Calculated properties

compound  symmetry  functional  theoretical lowest direct band-gap energy E_dir [eV]
orthorhombic ordered SnS1.5Se0.5  Pmc2_1, no. 26  HSE06@PBE  1.535